Simulation summary

Q: What does r2SCAN give for Cu3TeS3Cl [R3m]?
A: The calculated direct-gap volume deformation potential a_V is 1.54 eV and the inverse volume compressibility is 60.3 GPa.

Task: estimate the r2SCAN+rVV10 result for C2H6N8O5 [P-1].
Answer: calculated direct-gap volume deformation potential a_V 1.85 eV and inverse volume compressibility 17.4 GPa

Q: What does r2SCAN give for Ru3Sr2O10 [P-1]?
A: The calculated direct-gap volume deformation potential a_V is 0.96 eV, the logarithmic derivative of the magnetic moment with respect to volume is 0.89 and the inverse volume compressibility is 61.7 GPa.

Q: What does r2SCAN+rVV10 give for AgSbSe [Pnma]?
A: The calculated direct-gap volume deformation potential a_V is -0.23 eV and the inverse volume compressibility is 46.6 GPa.

Q: What does r2SCAN+rVV10 give for C10H8CdCl2N2 [Pban]?
A: The calculated direct-gap volume deformation potential a_V is 1.36 eV and the inverse volume compressibility is 20.3 GPa.

Task: estimate the r2SCAN+rVV10 result for C5H10N7NaO2 [P-1].
Answer: calculated direct-gap volume deformation potential a_V 1.09 eV and inverse volume compressibility 19.5 GPa

Task: estimate the r2SCAN result for TiCuTeO6 [C2/c].
Answer: calculated direct-gap volume deformation potential a_V 6.25 eV, logarithmic derivative of the magnetic moment with respect to volume 0.03 and inverse volume compressibility 76.4 GPa

Task: estimate the r2SCAN+rVV10 result for Al5CuTe8 [C2].
Answer: calculated direct-gap volume deformation potential a_V -1.25 eV and inverse volume compressibility 37.9 GPa

Task: estimate the r2SCAN+rVV10 result for C6H8CoO4 [P2/c].
Answer: calculated direct-gap volume deformation potential a_V 0.78 eV, logarithmic derivative of the magnetic moment with respect to volume 0.07 and inverse volume compressibility 19.4 GPa

Q: What does r2SCAN give for IrRuBiBa3O9 [Cc]?
A: The calculated direct-gap volume deformation potential a_V is -0.61 eV, the logarithmic derivative of the magnetic moment with respect to volume is 2.00 and the inverse volume compressibility is 115 GPa.

Task: estimate the r2SCAN result for Cs3KZn2Sn2 [Pm].
Answer: calculated direct-gap volume deformation potential a_V 0.77 eV and inverse volume compressibility 13.2 GPa

Q: What does r2SCAN+U give for NiY2GeO6 [P21/c]?
A: The calculated direct-gap volume deformation potential a_V is -1.62 eV, the logarithmic derivative of the magnetic moment with respect to volume is 0.00 and the inverse volume compressibility is 193 GPa.

Task: estimate the r2SCAN+rVV10 result for ordered W0.75Mo0.25Se0.5S1.5 [P-6m2].
Answer: calculated direct-gap volume deformation potential a_V -2.01 eV and inverse volume compressibility 40.7 GPa

Q: What does r2SCAN give for Cs2SrSe2O6 [R-3m]?
A: The calculated direct-gap volume deformation potential a_V is -0.38 eV and the inverse volume compressibility is 33.2 GPa.

Q: What does r2SCAN give for PbZrO3 [Pnma]?
A: The calculated direct-gap volume deformation potential a_V is -1.43 eV and the inverse volume compressibility is 163 GPa.
In experiments on PbZrO3 (orthorhombic perovskite, Pbam), the bulk modulus is 154 GPa.

Task: estimate the r2SCAN+U+rVV10 result for VSn2F8 [C2/m].
Answer: calculated direct-gap volume deformation potential a_V 1.72 eV, logarithmic derivative of the magnetic moment with respect to volume -0.01 and inverse volume compressibility 27.6 GPa